| Formula | Space group | Case | Functional | Remark | Result |
|---|---|---|---|---|---|
| V8Ru3Pd | P4/mmm, no. 123 | - | PET-OMat-S (machine-learned potential) | - | isotropic shear modulus μ (Hill approximation) 80.37 GPa; Hill-averaged Young's modulus 213.2 GPa; elastic constant C11 322.6 GPa; elastic constant C12 163.4 GPa; elastic constant C13 143.1 GPa; elastic constant C33 297.1 GPa |
| TlHBr2 | I4/mcm | - | r2SCAN | - | isotropic shear modulus μ (Hill approximation) 6.94 GPa; Hill-averaged Young's modulus 18.34 GPa; elastic constant C11 30.22 GPa; elastic constant C12 18.07 GPa; elastic constant C13 12.60 GPa |
| SrAg3Ga | I4mm, no. 107 | - | MACE-MPA-0 (machine-learned potential) | doubtful: it relaxed to a cell whose proportions differ from the given one's by over 8% | isotropic shear modulus μ (Hill approximation) 10.62 GPa; Hill-averaged Young's modulus 29.54 GPa; elastic constant C11 63.55 GPa; elastic constant C12 25.97 GPa; elastic constant C13 44.60 GPa; elastic constant C33 53.88 GPa |
| Sr3Cu2Zn2Sb4 | P-3m1, no. 164 | - | MACE-MPA-0 (machine-learned potential) | - | isotropic shear modulus μ (Hill approximation) 22.60 GPa; Hill-averaged Young's modulus 57.71 GPa; elastic constant C11 95.16 GPa; elastic constant C12 32.97 GPa; elastic constant C13 26.08 GPa; elastic constant C33 49.58 GPa |
| NbTaInC | P-3m1, no. 164 | - | SevenNet-l3i5 (machine-learned potential) | - | isotropic shear modulus μ (Hill approximation) 58.93 GPa; Hill-averaged Young's modulus 157.7 GPa; elastic constant C11 234.2 GPa; elastic constant C12 106.8 GPa; elastic constant C13 131.1 GPa; elastic constant C33 265.4 GPa |
| BaCdPCl | R3m | on the lattice of BaSrPCl | r2SCAN | - | isotropic shear modulus μ (Hill approximation) 7.54 GPa; Hill-averaged Young's modulus 18.35 GPa; elastic constant C11 59.71 GPa; elastic constant C12 11.55 GPa; elastic constant C13 1.49 GPa |
| V4Fe2NiPtSn4 | I-4, no. 82 | in the Nb4Fe2NiPtSn4 lattice | r2SCAN | - | isotropic shear modulus μ (Hill approximation) 33.08 GPa; Hill-averaged Young's modulus 90.01 GPa; elastic constant C11 185.1 GPa; elastic constant C12 69.77 GPa; elastic constant C13 67.33 GPa |
| Co3Ni3GeSi5 | Pmm2, no. 25 | - | PET-OMat-S (machine-learned potential) | - | isotropic shear modulus μ (Hill approximation) 66.96 GPa; Hill-averaged Young's modulus 177.9 GPa; isotropic Poisson ratio (VRH) 0.328; longitudinal wave speed cL in a polycrystal 6.254 km s⁻¹; transverse acoustic velocity vT in polycrystalline form 3.163 km s⁻¹; elastic-constant Debye temperature TD 465.0 K |